First-principles data

1. F2O4Rb5Tc in Amm2: DFT (r2SCAN) average QTAIM atomic volume of Rb 26.5 Å3, average QTAIM atomic volume of Tc 13.9 Å3, average QTAIM atomic volume of O 19.2 Å3, average QTAIM atomic volume of F 18.6 Å3